DFT results

According to AMSET without the carriers' screening of phonons (r2SCAN's bands fitted to HSE06's, with spin-orbit coupling), the lutetium cobalt telluride LuCoTe [F-43m] (temperature: 300, bands: hse06, carriers: holes, doping: 19) has a Seebeck coefficient with 10¹⁹ holes per cm³ at 300 K by AMSET of 280 μV/K, a peak power factor with holes at 300 K by AMSET of 31.0 μW/(cm K²), a peak power factor with holes at 300 K by AMSET along the best axis of 31.0 μW/(cm K²), a ratio of the best axis's peak power factor with holes at 300 K by AMSET to the worst axis's at that doping of 1.0 and a peak figure of merit with holes at 300 K for an assumed lattice of 0.53. At the AMSET without the carriers' screening of phonons (r2SCAN's bands fitted to HSE06's, with spin-orbit coupling) level, the barium thorium gold antimonide Ba3Th3Au6Sb8 [R3] (temperature: 300, bands: hse06, carriers: holes, doping: 19) shows a Seebeck coefficient with 10¹⁹ holes per cm³ at 300 K by AMSET of 378 μV/K, a peak power factor with holes at 300 K by AMSET of 24.0 μW/(cm K²), a peak power factor with holes at 300 K by AMSET along the best axis of 24.9 μW/(cm K²), a ratio of the best axis's peak power factor with holes at 300 K by AMSET to the worst axis's at that doping of 1.1 and a peak figure of merit with holes at 300 K for an assumed lattice of 0.55. At the AMSET without the carriers' screening of phonons (r2SCAN's bands fitted to HSE06's, with spin-orbit coupling) level, RuInGa2 intermetallic [P21/c] (temperature: 300, bands: hse06, carriers: holes, doping: 19) shows a Seebeck coefficient with 10¹⁹ holes per cm³ at 300 K by AMSET of 271 μV/K, a peak power factor with holes at 300 K by AMSET of 26.4 μW/(cm K²), a peak power factor with holes at 300 K by AMSET along the best axis of 40.3 μW/(cm K²), a ratio of the best axis's peak power factor with holes at 300 K by AMSET to the worst axis's at that doping of 2.6 and a peak figure of merit with holes at 300 K for an assumed lattice of 0.57. According to AMSET without the carriers' screening of phonons (r2SCAN's bands fitted to HSE06's, with spin-orbit coupling), half-Heusler ScPdBi (temperature: 300, bands: hse06, carriers: holes, doping: 19) has a Seebeck coefficient with 10¹⁹ holes per cm³ at 300 K by AMSET of 248 μV/K, a peak power factor with holes at 300 K by AMSET of 41.7 μW/(cm K²), a peak power factor with holes at 300 K by AMSET along the best axis of 41.7 μW/(cm K²), a ratio of the best axis's peak power factor with holes at 300 K by AMSET to the worst axis's at that doping of 1.0 and a peak figure of merit with holes at 300 K for an assumed lattice of 0.74. At the AMSET without the carriers' screening of phonons (r2SCAN's bands fitted to HSE06's, with spin-orbit coupling) level, NbCoSn half-Heusler (temperature: 300, bands: hse06, carriers: holes, doping: 19) shows a Seebeck coefficient with 10¹⁹ holes per cm³ at 300 K by AMSET of 452 μV/K, a peak power factor with holes at 300 K by AMSET of 122.5 μW/(cm K²), a peak power factor with holes at 300 K by AMSET along the best axis of 122.5 μW/(cm K²), a ratio of the best axis's peak power factor with holes at 300 K by AMSET to the worst axis's at that doping of 1.0 and a peak figure of merit with holes at 300 K for an assumed lattice of 1.31. At the AMSET without the carriers' screening of phonons (r2SCAN's bands fitted to HSE06's, with spin-orbit coupling) level, 2H-LiTaSe2 [P63/mmc] (temperature: 300, bands: hse06, carriers: holes, doping: 19) shows a Seebeck coefficient with 10¹⁹ holes per cm³ at 300 K by AMSET of 219 μV/K, a peak power factor with holes at 300 K by AMSET of 15.7 μW/(cm K²), a peak power factor with holes at 300 K by AMSET along the best axis of 24.8 μW/(cm K²), a ratio of the best axis's peak power factor with holes at 300 K by AMSET to the worst axis's at that doping of 2.8 and a peak figure of merit with holes at 300 K for an assumed lattice of 0.22. According to AMSET (r2SCAN's bands fitted to HSE06's, with spin-orbit coupling), wurtzite BeTe (temperature: 300, bands: hse06, carriers: holes, doping: 19) has a Seebeck coefficient with 10¹⁹ holes per cm³ at 300 K by AMSET of 198 μV/K, a peak power factor with holes at 300 K by AMSET of 13.9 μW/(cm K²), a peak power factor with holes at 300 K by AMSET along the best axis of 14.8 μW/(cm K²), a ratio of the best axis's peak power factor with holes at 300 K by AMSET to the worst axis's at that doping of 1.0 and a peak figure of merit with holes at 300 K for an assumed lattice of 0.21. At the AMSET without the carriers' screening of phonons (r2SCAN's bands fitted to HSE06's, with spin-orbit coupling) level, LiMgPdSn-type TiFeCoAl (temperature: 300, bands: hse06, carriers: holes, doping: 19) shows a Seebeck coefficient with 10¹⁹ holes per cm³ at 300 K by AMSET of 322 μV/K, a peak power factor with holes at 300 K by AMSET of 51.9 μW/(cm K²), a peak power factor with holes at 300 K by AMSET along the best axis of 51.9 μW/(cm K²), a ratio of the best axis's peak power factor with holes at 300 K by AMSET to the worst axis's at that doping of 1.0 and a peak figure of merit with holes at 300 K for an assumed lattice of 0.92. At the AMSET without the carriers' screening of phonons (r2SCAN's bands fitted to HSE06's, with spin-orbit coupling) level, GeS [R-3m] (temperature: 300, bands: hse06, carriers: holes, doping: 19) shows a Seebeck coefficient with 10¹⁹ holes per cm³ at 300 K by AMSET of 307 μV/K, a peak power factor with holes at 300 K by AMSET of 11.4 μW/(cm K²), a peak power factor with holes at 300 K by AMSET along the best axis of 12.5 μW/(cm K²), a ratio of the best axis's peak power factor with holes at 300 K by AMSET to the worst axis's at that doping of 1.4 and a peak figure of merit with holes at 300 K for an assumed lattice of 0.27.